First-principles data

Formula & Symmetry & Case & Theory & Result & observed \\
\hline
TlBiGe2N4 & I-4, no. 82 & - & PBEsol & lattice parameter a 5.462 angstrom; c-axis length 7.901 angstrom; density ρ 8.661 g/cc; average nearest-neighbor distance ⟨d_NN⟩ 2.035 angstrom & - \\
GeSi5N8 & Pm, no. 6 & -0.8% uniaxial deformation along [100] & PBE & lattice parameter a 7.656 angstrom; unit-cell edge length b 2.958 angstrom; c-axis length 7.746 angstrom; density ρ 3.537 g/cc; average nearest-neighbor distance ⟨d_NN⟩ 1.748 angstrom; minimum first-shell coordination distance d_min of Si 1.725 angstrom & - \\
NbVO5 & Cm, no. 8 & - & r2SCAN & lattice parameter a 12.28 angstrom; unit-cell edge length b 3.703 angstrom; c-axis length 4.038 angstrom; density ρ 4.050 g/cc; average nearest-neighbor distance ⟨d_NN⟩ 1.760 angstrom; β (conventional cell) 90.77 ° & - \\
GaAl2AsSb2 & P3m1, no. 156 & -1% equibiaxial strain in (11-20) & PBE & lattice parameter a 4.262 angstrom; c-axis length 10.39 angstrom; density ρ 4.455 g/cc; average nearest-neighbor distance ⟨d_NN⟩ 2.570 angstrom; minimum first-shell coordination distance d_min of Ga 2.632 angstrom; largest Ga–ligand distance in the first coordination shell 2.658 angstrom & - \\
W2MoSi6 & C2/m, no. 12 & - & PBEsol & lattice parameter a 11.97 angstrom; unit-cell edge length b 4.530 angstrom; c-axis length 4.522 angstrom; density ρ 8.715 g/cc; average nearest-neighbor distance ⟨d_NN⟩ 2.593 angstrom; β (conventional cell) 100.8 ° & - \\
W2Mo2S5Se3 & P3m1, no. 156 & - & PBE+D3(BJ) & lattice parameter a 3.198 angstrom; c-axis length 24.68 angstrom; density ρ 7.269 g/cc; average nearest-neighbor distance ⟨d_NN⟩ 2.448 angstrom; minimum first-shell coordination distance d_min of S 2.409 angstrom; largest S–ligand distance in the first coordination shell 2.411 angstrom & - \\
Na5LiS6 & Amm2, no. 38 & - & PBEsol & lattice parameter a 5.196 angstrom; unit-cell edge length b 12.95 angstrom; c-axis length 7.504 angstrom; density ρ 2.067 g/cc; average nearest-neighbor distance ⟨d_NN⟩ 2.481 angstrom; minimum first-shell coordination distance d_min of S 2.125 angstrom & - \\
Zr4CdAlC2 & P-6m2 & +0.75% biaxial strain in the (0001) plane & PBE & lattice parameter a 3.346 angstrom; c-axis length 14.90 angstrom; density ρ 6.073 g/cc; average nearest-neighbor distance ⟨d_NN⟩ 2.509 angstrom; minimum first-shell coordination distance d_min of Cd 3.222 angstrom; largest Cd–ligand distance in the first coordination shell 3.346 angstrom & - \\
Na2AlBC2 & P-6m2, no. 187 & 6 GPa & PBEsol & lattice parameter a 3.124 angstrom; c-axis length 8.265 angstrom; density ρ 2.563 g/cc; average nearest-neighbor distance ⟨d_NN⟩ 2.088 angstrom; minimum first-shell coordination distance d_min of C 1.803 angstrom; largest C–ligand distance in the first coordination shell 1.803 angstrom & - \\
ZrTa3Nb4N8 & P3m1 & - & PBE & lattice parameter a 2.998 angstrom; c-axis length 22.36 angstrom; density ρ 10.66 g/cc; average nearest-neighbor distance ⟨d_NN⟩ 2.212 angstrom; minimum first-shell coordination distance d_min of Nb 2.182 angstrom; largest Nb–ligand distance in the first coordination shell 2.237 angstrom & - \\
Ru2CuAl6 & C2/m & - & PBE & lattice parameter a 8.968 angstrom; unit-cell edge length b 3.178 angstrom; c-axis length 9.593 angstrom; density ρ 5.553 g/cc; average nearest-neighbor distance ⟨d_NN⟩ 2.607 angstrom; β (conventional cell) 110.7 ° & - \\
SnSi3Ge4 & P-43m, no. 215 & - & LDA & lattice parameter a 5.641 angstrom; density ρ 4.565 g/cc; average nearest-neighbor distance ⟨d_NN⟩ 2.427 angstrom & - \\
TaFe4Ni5Al2 & P4/mmm & - & PBE & lattice parameter a 3.573 angstrom; c-axis length 11.19 angstrom & - \\
V2WMoS8 & Pmm2, no. 25 & - & PBE+D3(BJ) & lattice parameter a 3.146 angstrom; unit-cell edge length b 11.77 angstrom; c-axis length 5.460 angstrom; density ρ 5.241 g/cc; average nearest-neighbor distance ⟨d_NN⟩ 2.357 angstrom; minimum first-shell coordination distance d_min of Mo 2.386 angstrom & - \\
HfZrSn2Se8 & - & sheet, +1.2% uniaxial strain along a shortest lattice vector & PBEsol & lattice parameter a 7.566 angstrom; unit-cell edge length b 13.22 angstrom; average nearest-neighbor distance ⟨d_NN⟩ 2.681 angstrom; thickness between the outermost atoms 3.161 angstrom; minimum first-shell coordination distance d_min of Hf 2.663 angstrom; largest Hf–ligand distance in the first coordination shell 2.691 angstrom & - \\
InGa2As3 & I-4m2, no. 119 & -1.2% equibiaxial strain in (001) & PBEsol & lattice parameter a 4.051 angstrom; c-axis length 17.67 angstrom; density ρ 5.487 g/cc; average nearest-neighbor distance ⟨d_NN⟩ 2.480 angstrom; minimum first-shell coordination distance d_min of Ga 2.455 angstrom; largest Ga–ligand distance in the first coordination shell 2.463 angstrom & - \\
Pt3IrAl4 & R3, no. 146 & -1% uniaxial deformation along [0001] & PBEsol & lattice parameter a 6.907 angstrom; c-axis length 8.293 angstrom; density ρ 12.87 g/cc; average nearest-neighbor distance ⟨d_NN⟩ 2.557 angstrom; minimum first-shell coordination distance d_min of Pt 2.564 angstrom; largest Pt–ligand distance in the first coordination shell 3.028 angstrom & - \\
RhCo2 & P-6m2, no. 187 & - & PBE & lattice parameter a 2.614 angstrom; c-axis length 24.82 angstrom; density ρ 9.979 g/cc; average nearest-neighbor distance ⟨d_NN⟩ 2.519 angstrom & - \\
Na2Mg2NiGa & Fmmm, no. 69 & - & PBE & lattice parameter a 4.966 angstrom; unit-cell edge length b 9.677 angstrom; c-axis length 21.21 angstrom & - \\
W2S3Se & P3m1, no. 156 & - & PBE+D3(BJ) & lattice parameter a 3.184 angstrom; c-axis length 12.29 angstrom; density ρ 8.353 g/cc; average nearest-neighbor distance ⟨d_NN⟩ 2.430 angstrom & - \\
Sn2Ge3Si3 & Pm, no. 6 & -1.2% equibiaxial strain in (001) & r2SCAN & lattice parameter a 7.030 angstrom; unit-cell edge length b 4.056 angstrom; c-axis length 7.157 angstrom; density ρ 4.645 g/cc; average nearest-neighbor distance ⟨d_NN⟩ 2.438 angstrom; minimum first-shell coordination distance d_min of Sn 2.524 angstrom & - \\
InGa3Se2S2 & P3m1 & at 3 GPa & PBE+D3(BJ) & lattice parameter a 3.683 angstrom; c-axis length 15.28 angstrom; density ρ 5.051 g/cc; average nearest-neighbor distance ⟨d_NN⟩ 2.428 angstrom; minimum first-shell coordination distance d_min of In 2.482 angstrom; largest In–ligand distance in the first coordination shell 2.585 angstrom & - \\
4H-SiC & P63mc & +4.5% biaxial strain in the (0001) plane & PBEsol & lattice parameter a 3.218 angstrom; c-axis length 9.996 angstrom; density ρ 2.970 g/cc; average nearest-neighbor distance ⟨d_NN⟩ 1.900 angstrom; minimum first-shell coordination distance d_min of Si 1.896 angstrom; largest Si–ligand distance in the first coordination shell 1.954 angstrom & unstrained SiC (4H, P63mc): a = 3.073, c = 10.053 Å (300 K, X-ray diffraction), density = 3.22 g/cm³ (298 K, from lattice parameters) \\
Fe4PtNi3 & Cmmm, no. 65 & +2% uniaxial deformation along [010] & PBE & lattice parameter a 5.102 angstrom; unit-cell edge length b 7.454 angstrom; c-axis length 5.107 angstrom; density ρ 10.17 g/cc; average nearest-neighbor distance ⟨d_NN⟩ 2.514 angstrom; minimum first-shell coordination distance d_min of Pt 2.551 angstrom & - \\